Calculated properties

HSE06 (partly with r2SCAN force constants) + T-matrix and Boltzmann transport run on zinc-blende boron phosphide, interstitial C atom, neutral charge state (remark: the same calculation in r2SCAN missed its lab check; from a small supercell, whose images affect the defect strongly) finished: defect concentration for a 10% reduction in lattice thermal conductivity at 300 K = 8.6e+17 cm^-3, defect concentration for a 50% reduction in lattice thermal conductivity at 300 K = 1.8e+19 cm^-3
HSE06 run on corundum (alumina), complex formed by a Ca-on-Al substitution and an interstitial H atom, charge +1, spin 1/2, about C1 symmetry, nucleus: Al with 6 O at 1.79 to 2.24 Å, 2.24 Å from the atom with the most spin (remark: the isotropic part lacks core polarization) finished: isotropic hyperfine parameter a for ²⁷Al = -21.1 MHz, ²⁷Al dipolar hyperfine coupling b (A∥ = a_iso + 2b) = 0.42 MHz
rev-vdW-DF2 on r2SCAN+rVV10 geometries run on one CH4 molecule on free-standing monolayer h-BN, 13-atom hole (three rings about one B), 9 rim atoms each with one H (remark: r2SCAN+rVV10 missed its lab check on the few such cases measured; partly strain, at r2SCAN+rVV10's lattice constant; only a gas that has settled in a well meets a barrier) finished: transition-state energy ETS for crossing the membrane, relative to the free gas = -0.12 eV
DD-r2SCAN run on wurtzite gallium nitride, complex formed by a Fe-on-Ga substitution and a S-on-N substitution, ground-state structure at each charge state q (remark: not checked against measurements) finished: charge-state transition level (0/1+) referenced to the VBM = 2.22 eV, dε(+1/0)/dP, referenced to the VBM = 4 meV/GPa, pressure dependence of the (+1/0) level depth below EC, d(EC − ET)/dP = 34 meV/GPa